Calculated properties

compound & system & theory & remark & dopant solution energy with corundum Al2O3 and monoclinic HfO2 as reservoirs [eV per Al] \\
\hline
substrate-free HfO2 film with a thickness of 6 cation layers, cut parallel to the (001) plane of the polar Pca21 crystal & polar axis along c, 1×2 supercell (52 Å²) with 2 OH⁻ adsorbed on the positive surface and 2 H⁺ on the negative surface, 2 Al substituting for Hf and 1 oxygen vacancy, dopants in the outermost cation layer of the negative polar surface & r²SCAN+rVV10 & not checked against measurements & 0.009 \\